[r²SCAN+rVV10] α-cristobalite SiO2(101), θ(F) = 4.9 nm⁻², ligand transfer F* + CCl4 → Cl* + CFCl3, which hands Cl to a top Si atom (originally bonded to 3 O and 1 F), 1.63 nm² supercell (remark: this method missed its lab check on barriers; the saddle may be that of another motion): intrinsic barrier from the adsorbed state = 2.28 eV, energy of the TS referenced to the separated reactants = 1.91 eV, reverse barrier from the adsorbed products = 1.99 eV, largest cumulative energy rise from any state to a later one on the reaction and desorption pathway = 2.28 eV
[HSE06-D3(BJ)//r²SCAN+rVV10 with a ωB97M-V cluster correction] H/Si0.5Ge0.5(100)-(2×1) at a coverage of one H on each dimer atom, etch step (*Ge)(*Si)Ge(OH)2 + H2O(g) → (*Si)Ge(OH)3 + *GeH (H2O breaking the Ge-Ge back bond; once the site has reacted with 1 H2O), at the Ge initially bonded to O at 1.79 and 1.80 Å, Si at 2.40 Å and Ge at 2.44 Å, breaking its 2.44 Å bond, 1.22 nm² cell (remark: r2SCAN+rVV10 missed its lab check on barriers; one random arrangement of the alloy): ΔE‡ relative to the adsorbed reactants = 1.81 eV, ΔE‡ measured from the separated reactants = 1.35 eV, energy barrier for the reverse reaction = 1.12 eV
[ωB97M-V//r²SCAN+rVV10] OH/H-terminated Si(100)-(2×1), one OH and one H per dimer, with the OH groups all on one side of the row, etch step (*Si)2(*SiH)Si(OH) + HF(g) + HF(g) → (*Si)2(*SiH)SiF + HF(g) + H2O(g) (HF replacing OH, with a second HF as the proton's relay), 1.18 nm² supercell (remark: r2SCAN+rVV10 missed its lab check on barriers; a barrierless path may exist; a higher saddle may lie on the way; the saddle covers only a later part of the step; the surface is metastable, as it has a lower form): intrinsic barrier from the adsorbed state = 0.72 eV, largest cumulative energy rise from any state to a later one on the reaction and desorption pathway = 1.00 eV
[r²SCAN+rVV10] SH/H-terminated Ge(100)-(2×1), one SH and one H per dimer, with the SH groups all on one side of the row, etch step (*Ge)2(*GeH)Ge(SH) + HF(g) + HF(g) → (*Ge)2GeF(SH) + *GeH2 + HF(g) (HF breaking the Ge-Ge dimer bond, with a second HF as the proton's relay), site Ge starting with bonds to S at 2.26 Å and to Ge at 2.45, 2.46, 2.50 Å, 1.28 nm² cell (remark: this method missed its lab check on barriers; the relay never takes the proton): intrinsic barrier from the adsorbed state = 1.75 eV, energy of the TS referenced to the separated reactants = 0.71 eV, reverse barrier from the adsorbed products = 1.61 eV
[HSE06-D3(BJ)//r²SCAN+rVV10] β-Si3N4(0001) with 6.0 NH2 and 6.0 NH per nm², reaction N-H* + TiBr4 → N-TiBr3* + HBr (first ligand exchange), 1.50 nm² cell (remark: r2SCAN+rVV10 missed its lab check on barriers; a lower path may exist): activation barrier from an intermediate = 0.94 eV, E(TS) − E(separated reactants) = -0.38 eV, barrier for the reverse step from an intermediate = 0.27 eV, overall barrier Eb (biggest climb from any state to a downstream state, up to and including desorption) = 1.00 eV
[ωB97M-V//r²SCAN+rVV10] GaN(0001) with a mixed termination of 75% Ga–OH and 25% Ga–H2O, etch step *Ga + *OH + HF(g) + HF(g) → *Ga-F + HF(g) + H2O(g) (HF turning OH into H2O, with a second HF as the proton's relay), 1.05 nm² supercell (remark: not checked against measurements; a higher saddle may lie on the way; the polar slab has an unscreened field; the saddle covers only a later part of the step; the saddle may be that of another motion; the surface is metastable, as it has a lower form): activation barrier from an intermediate = 0.38 eV, energy of the TS referenced to the separated reactants = -0.93 eV, largest cumulative energy rise from any state to a later one on the reaction and desorption pathway = 1.12 eV
[RPBE//r²SCAN+rVV10] chlorinated α-Al2O3(0001), with 5.1 terminal Cl and 5.1 bridging OH per nm², reaction O-H* + BCl3 → O-BCl2* + HCl (first ligand exchange), 1.37 nm² cell (remark: r2SCAN+rVV10 missed its lab check on barriers): barrier height ΔE‡ referenced to the adsorbed reactant state = 2.74 eV, E(TS) − E(separated reactants) = 2.85 eV, overall barrier Eb (biggest climb from any state to a downstream state, up to and including desorption) = 2.85 eV